Within r2SCAN meta-GGA, ScHfIrPd (space group F-43m) is found to have a density of electronic states g(E) within roughly 0.4 eV on either side of the Fermi level of 0.601 states/eV per atom.
Within MACE-MPA-0 (machine-learned potential), Cl substituting for Te in Pd6SnTe2 (space group P31m) (1 in 12) is found to have an energy of substitution of 0.82 eV.
Within r2SCAN meta-GGA, NaLiPo2Se2S2 (space group F222) is found to have a density of electronic states g(E) within roughly 0.4 eV on either side of the Fermi level of 0.217 states/eV per atom and a mixing enthalpy with respect to I-4m2 NaPoSeS and I-4m2 LiPoSeS of 2.381 meV atom⁻¹.
A neutral manganese-on-actinium antisite in Ac2ZnMnO6 (space group C2/m) (30-atom cell, from the pure elements) was studied in r2SCAN+rVV10 (remark: doubtful: it includes the strain energy of another functional's geometry), where its formation energy E_f equals 6.60 eV.
The (100) facet of Zr2PdH2 (space group I4/mmm) (4.7 Å film) was studied in r2SCAN+D3(BJ)-ATM, where its work function φ equals 3.96 eV.
Within GGA-PBEsol, the (010) facet of InGa2BAs4 (space group Cm) (7.8 Å film) is found to have a surface energy of 0.49 J/m^2.
Indium substituting for zinc (8-fold site) in Ca4Zn3Sn (space group R-3m) (1 in 12) was studied in r2SCAN meta-GGA, where its density of electronic states g(E) within roughly 0.4 eV on either side of the Fermi level equals 0.522 states/eV per atom.
Within rVV10, selenium substituting for chlorine in Y2H2ClI3 (space group P3m1) (1 in 4) (remark: doubtful: the moment doesn't fit the electron count, so bands are partly filled on this k-mesh) is found to have a total spin magnetic moment of the cell of 0.771 μ_B and a maximum local spin moment of 0.283 μ_B.
Within r2SCAN meta-GGA, the (100) surface of Ga4AlP4As (space group I-4m2) (3.9 Å film) is found to have an ionization potential (IP) of 5.62 eV.
Within r2SCAN meta-GGA, a neutral calcium vacancy defect in SrCaSSe (space group R3m) (28-atom cell) is found to have a mean radial shift ⟨Δr⟩ of the defect's first neighbours (negative if inward) of 0.123 Å and a maximum displacement of a host atom from its unrelaxed position of 0.186 Å.
Within SevenNet-0 (machine-learned potential), NaLiO2 (space group P63/mmc) is found to have a bulk modulus of 46 GPa.
Within MS-PBEl, the (001) surface of TiNbSi4 (space group C2/m) (14.3 Å film) is found to have a calculated bandgap of 0.00 eV.
The (100) facet of VPtGa (space group I4mm) (9.7 Å film) was studied in HISS, where its work function φ equals 4.34 eV.
Within mBEEF, bismuth substituting for scandium in ScCoBN (space group P4/nmm) (1 in 8) is found to have an energy of substitution of 6.74 eV.
Within HSEsol+SOC, the (0001) facet of TaSn2 (space group P6422) (7.4 Å film) is found to have a calculated bandgap of 0.00 eV.
Within r2SCAN meta-GGA, In3NAsSb (space group Cm) is found to have a calculated bandgap of 0.00 eV.
Within HSE06 hybrid DFT, RuCo2Ni2Al5 (space group Cm) (remark: doubtful: it includes the strain energy of another functional's geometry) is found to have a formation energy of -0.74 eV per atom.
Within r2SCANh, Sc4GeO8 (space group C2/m) is found to have a calculated largest energy gap near the Fermi level of 4.923 eV and a calculated energy of the lowest unoccupied state relative to the highest occupied state of 4.923 eV.
A neutral nickel vacancy defect (site 5 of 8) in FePtPd2Ni12 (space group Pmm2) (32-atom cell) was studied in GGA-PBEsol, where its density of electronic states g(E) within roughly 0.4 eV on either side of the Fermi level equals 1.372 states/eV per atom, its spin polarization near E_F equals -61.21 % and its maximum local spin moment equals 2.890 μ_B.
The (010) facet of Pd4Ni2Ge2Si (space group Amm2) (21.7 Å film) was studied in r2SCAN meta-GGA, where its calculated bandgap equals 0.00 eV.
The (110) facet of ordered Ba0.75Ca0.25 (space group P4/mmm) (10.1 Å film) was studied in HSE06 hybrid DFT, where its density of electronic states g(E) within roughly 0.2 eV on either side of the Fermi level equals 1.177 states/eV per atom.
Within GGA-PBEsol, a neutral platinum vacancy defect (next to 4 Cr and 8 Pt) in YCrPt6 (space group P4/mmm) (32-atom cell) (remark: doubtful) is found to have a total spin magnetic moment of the cell of 8.382 μ_B.
Within r2SCAN+D3(BJ), the neutral boron interstitial in CaMg8Rh4 (space group C2/m) (26-atom cell, from the pure elements) (remark: doubtful: it includes the strain energy of another functional's geometry) is found to have a formation energy E_f of 0.52 eV.
Within r2SCAN+rVV10, Ge substituting for Zn in Zn3N2 (space group Ia-3) (1 in 24) is found to have a calculated energy of the lowest unoccupied state relative to the highest occupied state of 0.000 eV.